Simulation summary

| compound | space group | case | functional | remark | ⟨v$_{F}$⟩ [×10⁵ m/s] |
|---|---|---|---|---|---|
| cubic RhSr$_{2}$ | Fm$\bar{3}$m | relaxed using the r2SCAN functional | DFT-r2SCAN | the lattice has imaginary phonons at 295 K in one or more functionals | 3.66 |
| orthorhombic CaLiSi$_{2}$ | Pnma | r2SCAN-optimized geometry with lattice parameters b < a < c | DFT-PBEsol | - | 4.41 |
| rutile PtO2 | P42/mnm | r2SCAN structure | LAK | it has a gap, or nearly one, in some functional, so may be no metal; the lattice has imaginary phonons at 295 K in one or more functionals | 2.33 |
| orthorhombic BaCd$_{2}$ | Imma | r2SCAN-relaxed structure, a < b < c | DFT-r2SCAN | - | 5.05 |
| hexagonal BLuPt$_{2}$ | P6$_{2}$22 | relaxed using the r2SCAN functional | DFT-PBEsol | - | 3.18 |
| orthorhombic P$_{2}$Zr | Pnma | r2SCAN-optimized geometry with lattice parameters b < a < c | r2SCAN + spin-orbit coupling | - | 5.47 |
| orthorhombic Ga$_{3}$Zr$_{2}$ | Fdd2 | geometry optimized at the r²SCAN level, axis convention c < a < b | LAK | - | 4.52 |
| hexagonal AuLiSn | P6$_{3}$/mmc | relaxed using the r2SCAN functional | DFT-PBEsol | - | 10.9 |